BaSrTi2O6 (Pmm2), +2.4% strain applied along the [001] axis / r2SCAN meta-GGA / maximum first-shell bond length around oxygen: 2.175 Å
HfZrN2 (P-6m2), -1.5% equibiaxial strain in (0001) / DFT (PBE) / lattice strain Δd/d0 of the (0001) planes: 0.697 %
Cu2FeH6 (Fm-3m) / MACE-MPA-0 (machine-learned potential) / E_f: 0.24 eV atom⁻¹
Ni3IrGe2Si2 (I4mm), uniaxial [110] strain of -3%, laterally clamped / CHGNet 0.3.0 (machine-learned potential) / strain energy: 5.927 meV/atom / uniaxial tensile stress (negative in compression): -5.085 GPa
K2Li2Ta3NbO12 (R3) / DFT (PBEsol) / mean atomic volume: 12.3 Å^3/atom
CuAu-ordered Ga2AsSb (P-4m2), +1% biaxial strain in the (001) plane / DFT (PBEsol) / lattice strain Δd/d0 of the (001) planes: -1.001 %
Sb4NI (P3m1) / DFT-LDA / mean atomic volume: 25.4 Å^3/atom
WMoS2Se2 (P3m1), -4.5% biaxial strain in the (0001) plane / DFT-LDA / strain energy: 70.17 meV/atom / mean in-plane stress σ∥ (positive = tensile): -14.91 GPa